First-principles data

Rb2HgZnF6 [#225] was studied in r2SCAN, where its ΔE_f equals -2.50 eV/atom.